## missing O atom with N added, near the boundary of amorphous SiO2 on amorphous InGaZnO4 (model 2), 0.5 Å deep in a-InGaZnO4, measured from interface 2
HISS results
remark: one site in one model; the glass itself may hold the carrier; includes a wider rearrangement of the stack; an unsure charge correction; the same calculation in HSE06 missed its lab check
+5/+4 trap level above the valence band edge of amorphous InGaZnO4: 0.78 eV